Calculated properties

| Compound | Space group | System | Method | Remark | Result |
|---|---|---|---|---|---|
| amorphous In-Ga oxide (In:Ga = 3:1) | - | O atom (of a hydroxyl; neighbours In at 2.18 Å (which has 6 O), In at 2.20 Å (6 O), In at 2.24 Å (6 O); H at 1.022 Å; 1.02 Å from the defect) at interstitial H (charge +1; as a hydroxyl; nearest metals In at 2.4 Å, In at 2.4 Å, In at 2.8 Å, In at 2.9 Å and In at 2.9 Å) | r2SCAN with half a core hole | such values missed their lab check; a learned potential made the glass | O K-edge absorption onset shift relative to the same atom without the defect 1.34 eV; O K-edge XAS spectral centroid relative to that of the same atom in the absence of the defect 1.92 eV |
| bare MgO(100) slab | - | one impact of a neutral 5 eV H atom, incident along the normal, on a line that passes 1.09 Å from O at the top and 1.11 Å from Mg at the top, slab at 0 K, at the moment of the greatest force on the projectile | r2SCAN+rVV10 on r2SCAN geometries | not checked against measurements; one trajectory, not a mean | P.E. w.r.t. the resting slab and a non-interacting projectile 3.12 eV |
| the gas-phase dissociative ionization e⁻ + Cu(nacnac)(CNMe) → Cu(CNMe) + nacnac⁺ (rearranged) + 2 e⁻ | - | CNMe: methyl isocyanide, nacnac: N,N'-dimethyl-2,4-pentanediiminato | B2GP-PLYP-D3(BJ)//ωB97X-D3(BJ) | not checked against measurements | thermochemical onset at 0 K 8.94 eV |
| CH3CH2OH* → CH2CH2OH* + H* on Mo(110) already carrying 10.7 × 10¹⁴ O adatoms/cm² | - | in-plane cell area 1.12 nm² | optB88-vdW//rev-vdW-DF2 | not checked against measurements; the layer rearranges into a lower form than its reference; the layer has a lower arrangement that the search missed | ΔE of reaction with adsorbates at infinite separation 0.14 eV |
| rearranged form of amorphous SiO2 with free OH, then modified (added HF: 0.7 per nm²) | - | recoil ejection of F from the surface, kick along the outward normal to the F atom, which has 1 F-Si bond to the surface and is outermost, 1.45 nm² cell at 0 K, one trajectory after a recoil of 8.694 eV | r2SCAN molecular dynamics | a learned potential made the glass | F rise (t = 5.97 fs) 0.53 Å; F rise (t = 13.03 fs) 1.06 Å; F rise (t = 21.64 fs) 1.58 Å; F rise (t = 30.64 fs) 2.02 Å; F rise (t = 42.64 fs) 2.54 Å; F rise (t = 54.64 fs) 3.01 Å |
| amorphous In-Ga-Zn oxide (In:Ga:Zn = 2:3:1) | - | O atom (bonded to 2 In and 1 Ga; 3.19 Å from the defect) at an O vacancy with one H 3.4 Å away (charge -1; as H on metal; the missing O was bonded to 2 In, 1 Ga and 1 Zn; the metals nearest to the vacant site are In at 1.5 Å, In at 1.8 Å, In at 2.6 Å, In at 2.8 Å and Ga at 3.4 Å) | HSE06 on r2SCAN geometries | such values missed their lab check; a learned potential made the glass; metals trap two of the electrons, and in HSE06 such forms are almost never as stable as charge +1 | electric quadrupole coupling constant C_Q of the O-17 nucleus 6.11 MHz |
| V_O with 2 added H near the a-HfO2/a-InGaZnO4 interface | - | 2.0 Å deep in a-InGaZnO4, measured from interface 2 | DFT-r2SCAN | one site in one model; a nearby site is lower; a lower state of another sort isn't counted; a lower structure may be missing; the passivant doesn't stay bonded at the defect; not checked against measurements | binding energy of 2 H atoms relative to separate interstitials 5.8 Å into amorphous InGaZnO4 (positive if bound), Fermi level at the amorphous InGaZnO4 valence-band edge -1.06 eV; EB (bound if positive) relative to 2 separate interstitial H atoms at 5.8 Å in a-InGaZnO4, for EF = E_midgap(a-InGaZnO4) -1.06 eV; binding energy relative to 2 separated H interstitials 5.8 Å deep in amorphous InGaZnO4 (positive for binding), with the Fermi level at the a-InGaZnO4 CBM -1.06 eV |
| gallium aluminum phosphide (GaAl3P4) | P-43m, No. 215 | cerium-for-aluminum substitution (CeAl), alloy with ordered site occupancies | DFT-r2SCAN | - | net atomic charge of Ce from Bader analysis, defect charge state +1 1.72 e; net atomic charge of Ce from Bader analysis, defect charge state 0 1.66 e |
| amorphous ternary oxide containing indium and zinc in a mole ratio of 1 to 1 | - | O atom (bonded to 3 In; 3.55 Å from the defect) at an O vacancy (charge +2; the missing O was bonded to 4 In; nearest metals In at 2.2 Å, In at 2.3 Å, In at 2.4 Å, In at 2.8 Å and Zn at 3.2 Å) | DFT-r2SCAN | such values missed their lab check; a learned potential made the glass | electric quadrupole coupling constant C_Q of the O-17 nucleus 4.66 MHz; electric-field-gradient (EFG) asymmetry η 0.33 |
| amorphous indium gallium zinc oxide with an atomic ratio of In:Ga:Zn = 1:1:2 | - | O atom (bonded to 2 In and 2 Zn at 1.97 to 2.17 Å), melt-quench model no. 7, without defects | HSE06 on r2SCAN geometries | such values missed their lab check; a learned potential made the glass; the sign means little, as η is near 1 | electric quadrupole coupling constant C_Q of the O-17 nucleus -1.65 MHz |
| CH3OH* → CH3* + OH* step on acac-precovered Ir(211) (1.6 acac nm⁻²) | - | 1.82 nm² cell, acac: acetylacetonate | optB88-vdW//rev-vdW-DF2 | the same calculation in rev-vdW-DF2 missed its lab check on clean surfaces' barriers; the layer has a lower arrangement that the search missed; the barrier may be too high, as the path starts above the reactants' lowest state; the search may have missed a lower arrangement of the layer | intrinsic activation energy of the surface step, from the adsorbed reactant 1.79 eV; activation energy of the reverse reaction from the separately adsorbed products 2.58 eV; transition-state level on the energy profile, with the gas-phase reactant as zero 0.68 eV |
| amorphous Ga-Zn oxide (Ga:Zn = 2:1) | - | H atom (neighbours Ga at 1.65 Å (which has 4 O), Zn at 1.69 Å (3 O); nearest O at 2.63 and 2.64 Å) at an O vacancy holding one H (charge +1; as H on metal; the missing O was bonded to 2 Ga and 1 Zn; nearest metals Zn at 1.7 Å, Ga at 1.8 Å, Ga at 3.1 Å, Ga at 3.3 Å and Ga at 3.3 Å) | LAK on r2SCAN geometries | such values missed their lab check, which had only other elements; a learned potential made the glass | nuclear quadrupole coupling constant C_Q of ²H 0.085 MHz; electric-field-gradient (EFG) asymmetry η 0.26 |
| SiH3SiH2SiH2 adsorbed on Si-terminated C54-TiSi2(111) precovered with 4.4 CH3CH(CH3)O per nm² | - | 1.36 nm² cell | RPBE//rev-vdW-DF2 | the same calculation in rev-vdW-DF2 missed its lab check on clean surfaces; the surface itself rearranges; the layer rearranges into a higher form than its reference, and a lower one may exist; the layer has a lower arrangement that the search missed; the search may have missed a lower arrangement of the layer | formation energy w.r.t. SiH4(g) + H2(g) 2.22 eV; shift in adsorption energy vs. the clean surface (positive if weaker) 1.79 eV |
| alpha-aluminium oxide | - | complex of a calcium-for-aluminum substitution and the aluminum vacancy (CaAl–VAl), charge -3, spin 1/2, about C1 symmetry, nucleus: Al with 6 O at 1.79 to 1.99 Å, 1.79 Å from the atom with the most spin | r2SCAN on HSE06 geometries | - | e²qQ/h of ²⁷Al -6.99 MHz; Voronoi spin population of the atom -0.003 electrons |
| aqueous reaction Si(NH2)3-N(SiH3)2 + H3PO4 + H3O⁺ (Si–N cleavage, silicon nitride cluster model) | - | 3 additional explicit water molecules, 1 M preassociated etchant, associative pathway | ωB97M-V/SMD//B3LYP-D4 | this method missed its lab check | Gibbs energy at 25 °C of transition state 5 (3 hydrogen transfers) with respect to the infinitely separated reactants -75.8 kJ/mol |
| interstitial H near the interface of Hf0.5Zr0.5O2/SiO2 on Si(001) | - | 1.7 Å into the amorphous SiO2 from interface 2, the first interface of SiO2 with Hf0.5Zr0.5O2, bonded to 1 O at charge +1, bonded to 2 Hf at charge -1 | TASK | one site in one model; its depth differs with its charge; the same calculation in HSE06 missed its lab check | +1/-1 CTL with respect to the VBM of Si 0.17 eV |
| zinc-blende ZnSe | F-43m | B on Se's site, charge -1, 2 unpaired electrons, no free-carrier scattering | PBEsol (partly with r2SCAN force constants) + T-matrix and Boltzmann transport | the same calculation in r2SCAN missed its lab check on dopants that give free carriers; the defect's scattering is probably a little low; leaves out scattering by the defect's spin or reorientation; from a small supercell, whose images affect the defect strongly | lattice thermal conductivity (LTC) with 1 × 10^17 defects/cm^3 at T = 300 K 18.1 W/mK; 300 K lattice thermal conductivity at a defect density of 1E18 cm-3 18.1 W/mK; 300 K lattice thermal conductivity at a defect density of 1E19 cm-3 17.5 W/mK; κL at 300 K with 1 × 10²⁰ defects/cm³ 13.7 W/mK; kL (300 K, defect conc. 1e21 cm⁻³) 6.54 W/mK |
| amorphous In-Ga-Zn oxide (In:Ga:Zn = 3:1:2) | - | Ga atom (bonded to 4 O; 3.42 Å from the defect) at an O vacancy holding one H (charge +1; as H on metal; the missing O was bonded to 1 In and 2 Zn; nearest metals Zn at 1.9 Å, Zn at 2.0 Å, In at 2.1 Å, In at 3.3 Å and Ga at 3.4 Å) | LAK on r2SCAN geometries | such values missed their lab check; a learned potential made the glass | ⁷¹Ga quadrupole coupling C_Q (eQV_zz/h) 21.1 MHz |
| SiO2/Si0.75Ge0.25(001) strained to Si | - | Si atom (bonded to 1 H at 1.66 Å, 3 Si at 2.32 to 2.33 Å and 1 Ge at 2.57 Å; bonded to the added H; 8.0 Å into the Si0.75Ge0.25 from the other interface) at interstitial H (charge -1; 8.9 Å into the Si0.75Ge0.25 from the interface) in a stack | r2SCAN ΔSCF on HSE06 geometries | atoms' shifts narrowly missed their lab check; one small model of the interface; the alloy is an ordered stand-in; the frozen core made Si's shifts 12% too large in test molecules | Si 2p BE shift vs. the same atom without the defect -0.44 eV |
| amorphous ternary oxide containing indium and zinc in a mole ratio of 1 to 2 | - | In atom (with a share of the trapped electrons; neighbours O at 2.13, 2.18, 2.26 and 2.29 Å; nearest metal In at 3.02 Å; 2.2 Å from the defect) at an O vacancy holding one H (charge -1; as H on metal; the missing O was bonded to 3 In and 1 Zn; nearest metals In at 2.2 Å, In at 2.2 Å, Zn at 2.3 Å, In at 2.3 Å and In at 3.1 Å) | HSE06 on r2SCAN geometries | such values missed their lab check, which had only other elements; a learned potential made the glass; it may ionize in a larger cell; metals trap two of the electrons, and in HSE06 such forms are almost never as stable as charge +1 | ¹¹⁵In C_Q -170 MHz; electric-field-gradient (EFG) asymmetry η 0.62 |
| germanium (111), monolayer hydrogen-terminated (one H per top Ge atom), after 2.4 H per nm² are replaced by chlorine | - | surface area of 1.25 nm² per cell | r2SCAN+rVV10 | from a provisional projection | arithmetic mean of the Cl-Ge ICOHP over added Cl atoms bonded to 1 Ge -5.95 eV; mean chlorine–germanium bond order (ICOBI) for added chlorine bound to 1 Ge 0.84 |
| Sn_Ti defect 0.2 Å beneath the Si/Ti-terminated (0001) surface of Ti5Si3 | - | - | RPBE on rescaled rev-vdW-DF2 geometries | the same calculation in rev-vdW-DF2 missed its lab check on pure metals | energy change on replacing one titanium atom with tin (source: solid α-tin, sink: solid titanium) 0.25 eV; segregation energy relative to the equivalent site 5.1 Å below the surface (negative if this site is favored) -1.92 eV |
| hafnium | P6_3/mmc, No. 194 | manganese diffusion via vacancies, substitutional on the Hf site, paired with V_Hf | PBEsol on r2SCAN geometries | the same calculation in r2SCAN missed its lab check on differences between solutes | activation energy of diffusion with equilibrium vacancies 3.27 eV; activation energy of diffusion at a fixed vacancy concentration 0.91 eV |
| bare Co(0001) | - | surface Co atom (bonded to 9 Co, and to C and Co of the adsorbate; level with the adsorbate-free surface's top heavy atom; one of 2 alike) beside intact adsorbed CoCp(CO)2, coverage 1.19 per nm² | r2SCAN on r2SCAN+rVV10 geometries | - | Bader charge on Co in the ground state 0.06 e; Co Bader charge (core-hole state, incl. hole charge) -0.05 e; ground-state local spin moment of Co 1.61 μ_B; Co local magnetic moment (spin part, with core hole) 0.38 μ_B |
| GaF3(01-12) with one added GaF3 unit | - | reaction GaI2* + F* → GaFI2(g) at the added Ga atom (originally bonded to 6 F), 2.01 nm² cell | HSE06-D3(BJ)//r2SCAN+rVV10 | not checked against measurements | E_des of the etch product 2.32 eV |
| O-vacancy defect near the Al2O3–4H-SiC(0001) interface | - | 5.4 Å into the amorphous Al2O3 from interface 1, the Si face, (0001), of 4H-SiC against Al2O3, total charge +1, reaction: H in the O vacancy → the vacancy + H on a nearby anion | DFT-r2SCAN | one path at one site in one model; the products have a lower arrangement; not checked against measurements | reverse activation energy 1.23 eV; reaction energy 1.05 eV |
| vacant O site near the boundary between non-crystalline Hf0.5Zr0.5O2 and non-crystalline SiO2 | - | 0.3 Å into the amorphous Hf0.5Zr0.5O2 from interface 1, total charge 0, reaction: the O vacancy + H2 → 2 H on its cations | DFT-r2SCAN | one path at one site in one model; the H2 is bound to the site; the reactants have a lower arrangement; only H's modes are counted; not checked against measurements | zero-point energy of the transition state minus that of the reactant state, with hydrogen -0.080 eV; zero-point energy of the transition state minus that of the reactant state, with deuterium -0.057 eV; ΔZPE‡_rev (H) -0.069 eV; ZPE correction to the reverse activation energy (D) -0.049 eV; ZPE correction to the reaction energy (H) -0.011 eV; ZPE(final state) − ZPE(initial state), D isotope -0.008 eV |
| COOH on the methylcyclopentadienyl-modified Rh(211) slab (initial MeCp surface density 1.7 per nm²) | - | in-plane cell area 1.78 nm² | rev-vdW-DF2 | this method missed its lab check on clean surfaces; the layer has a lower arrangement that the search missed; the clean surface's cell may differ in width | shift in adsorption energy vs. the clean surface (positive if weaker) -0.15 eV |
| clean β-Si3N4(0001) surface | - | C atom (bonded to H and 2 C) of intact adsorbed RuCp2, surface coverage 0.67 nm⁻² | PBEsol ΔSCF on r2SCAN+rVV10 geometries | its lab check passed, but had no case like this; the surface is metastable, as it has a lower form; partly dissociated, with a bond stretched by over 18%; less sure, as electrons probably drifted into a level that the hole pulls down | C 1s BE (vs. E_vac of the adsorbate-free surface, one-point calibration to experiment) 289.98 eV |
| amorphous indium gallium zinc oxide with an atomic ratio of In:Ga:Zn = 3:1:1 | - | Ga atom (with a share of the trapped electrons; neighbours O at 1.87, 1.87 and 1.93 Å; nearest metal In at 2.65 Å; 3.41 Å from the defect) at interstitial H (charge -1; as a hydroxyl; nearest metals Ga at 2.4 Å, In at 2.5 Å, In at 2.6 Å, Ga at 2.9 Å and In at 3.1 Å) | DFT-r2SCAN | a learned potential made the glass; it may ionize in a larger cell; metals trap two of the electrons, and in HSE06 such forms are almost never as stable as charge +1; includes a lasting rearrangement of the glass | excess s-electron population in the atomic sphere over that of the same atom in the absence of the defect 0.08 |
| an O vacancy near the interface of amorphous HfO2 on monolayer WSe2 | - | 6.3 Å into the amorphous HfO2 from interface 1, at a site bonded to 3 Hf, Fermi level at the VBM of monolayer WSe2, against O2 molecules | HISS | one site in one model; not checked against measurements | formation energy of the defect with charge q = +1 4.57 eV; formation energy of the defect with charge q = 0 6.78 eV |
| amorphous ternary oxide containing indium and gallium in a mole ratio of 1 to 5 | - | O atom (bonded to 1 In and 2 Ga; 2.77 Å from the defect) at an O vacancy (charge +2; the missing O was bonded to 3 Ga; nearest metals Ga at 1.6 Å, Ga at 2.0 Å, Ga at 2.1 Å, In at 2.9 Å and Ga at 3.6 Å) | LAK on r2SCAN geometries | such values missed their lab check; a learned potential made the glass | electric quadrupole coupling constant C_Q of the O-17 nucleus 5.38 MHz |